hexagonal K₂CO₃ (P6₃/mmc) (under uniaxial strain of +3% in the [0001] direction, other dimensions fixed) was studied in PBE, where its total (electronic + ionic) dielectric constant equals 9. Experimentally, unstrained K2CO3 (phase not stated) has a static permittivity of 4.96 (291 K, at 0.2 MHz). monoclinic Al₃GaIn₂N₆ (Cm) (under uniaxial strain of +2.4% in the [100] direction, other dimensions fixed) was studied in PBEsol, where its mean nearest-neighbour distance equals 1.954 angstrom, its min. N–1NN distance equals 1.894 angstrom and its maximum first-shell N–neighbour separation r_max equals 2.181 angstrom.